## a-InGaZnO (In:Ga:Zn = 1:1:2), O atom (neighbours Ga at 1.81 Å (which has 3 O), Zn at 1.99 Å (4 O), Zn at 2.11 Å (4 O), In at 2.30 Å (6 O); 3.06 Å from the defect) at an O vacancy (charge +1; the missing O was bonded to 1 In and 2 Ga; nearest metals Ga at 1.8 Å, Ga at 1.8 Å, In at 2.3 Å, Zn at 3.1 Å and Ga at 3.4 Å)
HSE06 on r2SCAN geometries results
remark: a learned potential made the glass; this form is never the stable one in HSE06
net s spin on the atom (in its PAW sphere): 0.003 electrons
net p spin on the atom (in its PAW sphere): 0.042 electrons

## perovskite CaTiO3 with 1 Sc for Ti and 1 Ta for Ti in 8 formula units, lowest arrangement found, stress-free, space group P1, pseudocubic axes a ≤ b ≤ c
LDA results
remark: the same calculation in PBEsol on the r2SCAN+rVV10 structure missed its lab check
optical permittivity along a: 5.82
optical permittivity along b: 5.85
optical permittivity along c: 5.85

## *CH3C(CH)O → *CH3C(C)O + *H over Mo(110)
rev-vdW-DF2 results
C-H distance in the transition state (breaking bond): 1.56 Å
magnitude of the transition state's imaginary frequency (rigid slab): 885 cm-1
net Bader charge on the adsorbate in the transition state: -1.47 e
zero-point correction to the forward barrier: -0.12 eV

## surface reaction C2H2(ads) + O(ads) → CHC(ads) + OH(ads) on Cu(111)
optB88-vdW//rev-vdW-DF2 results
remark: not checked against measurements
reaction energy (each species adsorbed separately): 0.07 eV

## amorphous Al2O3 surface bearing 7.2 OH groups per nm², reaction C2H5O* + H2O → EtOH + OH* at a full inhibitor layer of ethanol (bound by EtOH + OH* → C2H5O* + H2O; 5.4 per nm²), 1.11 nm² supercell, gas pressure 10 Pa
transition-state theory on rev-vdW-DF2//r2SCAN+rVV10 results
remark: r2SCAN+rVV10 missed its lab check on layers' densities and losses; one patch of a glass that a learned potential made; the loss may only thin the layer; the reference surface relaxed to a lower form; the slab has a lower form
log10 of the net rate per site in s⁻¹, ignoring competing reactions (150 °C): 0.0
log10 of the net rate per site in s⁻¹, ignoring competing reactions (250 °C): 0.1
log10 of the net rate per site in s⁻¹, ignoring competing reactions (350 °C): 0.2
log10 of the net rate per site in s⁻¹, ignoring competing reactions (450 °C): 0.3

## gaseous ScCl3(CO), name: carbonyltrichloroscandium
ωB97X-D3(BJ) results
Sc-Cl distance (center to ligand): 2.280 Å
Sc-C distance: 2.440 Å
smallest C-Sc-Cl angle: 93 degrees
largest C-Sc-Cl angle: 94 degrees
smallest Cl-Sc-Cl angle: 119 degrees
largest Cl-Sc-Cl angle: 120 degrees

## gas-phase ion-pair formation e⁻ + imidazole → C3H3N2⁺ (SMILES C1=CN=C[N]1) + H⁻ + e⁻
PBE0-D3(BJ)//ωB97X-D3(BJ) results
remark: not checked against measurements
thermochemical threshold energy at 0 K: 13.20 eV

## Lu-doped rutile TiO2 with 2 Lu replacing Ti and 1 O vacancy per 16 formula units, minimum-energy configuration among those tried, relaxed to σ = 0, SG P1, ideal rutile axes a ≤ b, one domain, 0 K, constant strain
r2SCAN+rVV10 with PBEsol's Born charges and ε∞ results
remark: this method missed its lab check; the rutile cell can't hold a distortion that may lower it; the cell is polar, so this may be a frozen ferroelectric's response; undoped rutile TiO2 comes out much too soft
permittivity between fields of ±1 MV/cm (along c): 195
polarization induced by 1 MV/cm (along c, in the stiffer sense): 13.44 μC/cm²
energy density stored at 1 MV/cm (along c, in the stiffer sense): 6.28 J/cm³
polarization induced by 1 MV/cm (along c, in the softer sense): 21.00 μC/cm²
energy density stored at 1 MV/cm (along c, in the softer sense): 9.19 J/cm³

## bare anatase TiO2(101), reaction Hf(NMe2)4 → Hf(NMe2)3* + NMe2* (dissociative adsorption), 1.16 nm² cell
transition-state theory on r2SCAN+rVV10 results
remark: this method missed its lab check on barriers; a higher saddle may lie on the way; a lower path may exist; crowded by its periodic images
log10 of the rate constant of crossing the barrier in s⁻¹ (from the adsorbed state, 100 °C): 2.8
log10 of the rate constant of crossing the barrier in s⁻¹ (from the adsorbed state, 200 °C): 4.9
log10 of the rate constant of crossing the barrier in s⁻¹ (from the adsorbed state, 300 °C): 6.3
log10 of the rate constant of crossing the barrier in s⁻¹ (from the adsorbed state, 400 °C): 7.3

## bare (110) face of tungsten, reaction HfCp(NMe2)3 → C11H22HfN3* + H* (by C-H scission; HfCp(NMe2)3 = (cyclopentadienyl)tris(dimethylamido)hafnium) at a full inhibitor layer of C6H6 (bound by C6H6 → C6H5* + ½ H2; 2.7 per nm²), less one molecule per cell,, 1.48 nm² supercell, gas pressure 10 Pa
transition-state theory on r2SCAN+rVV10 results
remark: not checked against measurements; assumes that the H is carried off; with estimated vibrations
log10 of the net rate per site in s⁻¹, ignoring competing reactions (150 °C): -4.0
log10 of the net rate per site in s⁻¹, ignoring competing reactions (250 °C): -0.7
log10 of the net rate per site in s⁻¹, ignoring competing reactions (350 °C): 0.0

## gaseous CF2, name: difluorocarbene
ωB97M-V//ωB97X-D3(BJ) results
vertical ionization energy: 12.22 eV
adiabatic ionization energy: 11.40 eV
adiabatic electron affinity: 0.15 eV

## the reaction SiFN(CH3)2* → N(CH3)2* + SiF* on Si-terminated C49-TiSi2(021) (axes a < c < b)
harmonic transition-state theory on RPBE//rev-vdW-DF2 results
log10 of the forward rate constant in s⁻¹ (200 °C): 11.9
log10 of the forward rate constant in s⁻¹ (300 °C): 12.2
log10 of the forward rate constant in s⁻¹ (400 °C): 12.4
log10 of the backward rate constant in s⁻¹ (300 °C, per site at unit coverages): 9.8

## α-quartz SiO2 in P3221, interstitial Si, net spin 0 μB at charge +2 and 1 μB at charge +1, in a metastable form at charge +1
HSE06 results
remark: such energies were too low in their lab check
vertical emission energy if radiative (electron capture at charge +2): 1.08 eV
vertical photoionization energy (electron release from charge +1): 4.29 eV
vertical emission energy if radiative (hole capture at charge +1): 3.53 eV
vertical photoionization energy (hole release from charge +2): 6.75 eV

## the reaction Ru(cymene)(tmm)(g) + 7/2 chd(g) → Ru(s) + 35/6 C6H6(g) + 13/2 H2(g), chd: 1,3-cyclohexadiene, cymene: p-cymene, tmm: trimethylenemethane
rev-vdW-DF2 results
remark: this method missed its lab check, putting depositions too far uphill
electronic reaction energy: -0.19 eV
reaction free energy with each gas at 1 bar (200 °C): -6.03 eV
reaction free energy with each gas at 1 bar (300 °C): -6.96 eV
reaction free energy with each gas at 1 bar (400 °C): -7.92 eV

## BH3 adsorbed on Rh(111) precovered with 1.9 acac per nm², 1.57 nm² cell, acac: acetylacetonate
rev-vdW-DF2 results
remark: this method missed its lab check on clean surfaces; the clean surface's cell may differ in width
change in adsorption energy from the clean surface (positive if weaker): 0.14 eV

## CH3OH adsorbed on the Si-terminated Mo5Si3(110) surface
optB88-vdW//rev-vdW-DF2 results
remark: the same calculation in rev-vdW-DF2 missed its lab check on binding energies
harmonic free energy of adsorption at 10 Pa (200 °C): 0.58 eV
harmonic free energy of adsorption at 10 Pa (300 °C): 0.83 eV
harmonic free energy of adsorption at 10 Pa (400 °C): 1.07 eV